Calculated properties

Formula & Case & Method & Remark & Nuclear quadrupole coupling constant C_Q of ¹⁷O [MHz] & EFG tensor asymmetry \\
\hline
a-GaZnO (Ga:Zn = 2:1) & O atom (bonded to 3 Ga; 3.80 Å from the defect) at interstitial H (charge -1; as a hydroxyl; nearest metals Zn at 2.3 Å, Ga at 2.4 Å, Zn at 2.9 Å, Ga at 2.9 Å and Ga at 3.1 Å) & r2SCAN & such values missed their lab check; a learned potential made the glass; metals trap two of the electrons; includes a lasting rearrangement of the glass & 5.94 & 0.36 \\